First-principles data

| crystal | case | theory | remark | result |
|---|---|---|---|---|
| H/Si(100)-(2×1) (1 H per dimer atom, then H → I at 3.4 nm⁻²) | recoil ejection of SiI from the surface, T = 0 K, supercell area 1.18 nm², outward normal recoil of the whole SiI species, with its Si atom 2.27 Å deeper than the topmost atom and 3 Si–Si bonds to the surface | RPBE on r2SCAN geometries | the same calculation in r2SCAN missed its lab check on differences between elements' cohesive energies | unrelaxed removal energy of neutral SiI (all atoms fixed) 5.61 eV |
| fluorinated m-HfO2(-111) (18.3 F/nm²) | recoil ejection of HfF5 from the surface, collective kick of the HfF5 unit (shared ligands in) along the surface normal, outward, 3 Hf–O and 7 F–Hf bonds to the surface, Hf at −1.78 Å relative to the highest atom, 1.31 nm² cell, 0 K | PBEsol on r2SCAN geometries | not checked against measurements | unrelaxed removal energy of neutral HfF5 (all atoms fixed) 18.27 eV |